Simulation summary

r2SCAN+D3(BJ) gives a freestanding sheet of AsPTe3 (C2/m) (1 layer thick) (remark: doubtful) a cleaving energy of 0.4 J m-2.
LDA predicts that a sheet of alpha-SnSe (Pnma) (2 layers) has a cleaving energy of 0.4 J m-2.